Simulation summary

When an O atom (bonded to 2 In and 2 Zn at 1.93 to 2.34 Å) in melt-quenched amorphous InGaZnO$_{4}$ (quench rate 3 K/ps) (non-defective cell, melt-quench realization 1) is calculated with LAK on r²SCAN geometries (remark: such values missed their lab check; a learned potential made the glass), the NQCC C_Q for ¹⁷O is 2.03 MHz.